{"compound": "α-cristobalite SiO2(101) at a single-silanol coverage of 4.9 groups/nm²", "system": "etch step (*O)3Si(NH2) + HF(g) + H2O(g) → (*O)2SiF(NH2) + *OH + H2O(g) (HF breaking the Si-O back bond, with H2O as the proton's relay), simulation box with 1.63 nm² in-plane area", "method": "rev-vdW-DF2//r²SCAN+rVV10", "remark": "not checked against measurements; a better way to the gas may need less", "desorption energy E_des of the volatile product [eV]": 0.48}